Calculated properties

| crystal | space group | system | functional | remark | result |
|---|---|---|---|---|---|
| Pd₂PtAu₇Ag | Cm | - | DFT (PBEsol) | - | formation energy 0.0 eV/atom |
| V₅WRu₄ | P4/mmm | (110) surface, 6.3-Å-thick slab | r²SCAN+SOC | doubtful: it includes the strain energy of another functional's geometry | surface energy 2.8 J/m2 |
| Sc₃Ir₂Cu | P2/m | - | r2SCAN meta-GGA | - | lattice constant a 4.602 Å; lattice constant b 3.167 Å; lattice constant c 7.283 Å; density 9.609 g/cm³; mean distance to the nearest neighbour 2.787 Å; mean distance from Ir to its 8 nearest neighbours 2.790 Å |
| CaRhSn₂ | - | (001)-cut slab, thickness ~15 Å, In replacing the outermost Sn atoms | DFT (PBEsol) | doubtful | density of states within about 0.2 eV of the Fermi level 0.510 states/eV per atom |
| CrCoB | Fmmm | - | DFT (PBEsol) | - | lattice constant a 4.115 Å; lattice constant b 6.939 Å; lattice constant c 7.336 Å |
| Mn2FeCo | - | (11-20) film, about 7 Å thick | DFT-LDA | doubtful | work function 4.0 eV |
| Zn3S2Te | P3m1 | - | r2SCAN meta-GGA | - | formation energy -0.8 eV/atom |
| V₅Ga₃ | I4̄m2 | (100) surface, 9.1-Å-thick slab | r2SCAN meta-GGA | - | work function 4.5 eV |